1. MoWIrCo intermetallic in P4/mmm, periodic 1/1 multilayer: PBEsol mean atomic volume 13.7 Å³ per atom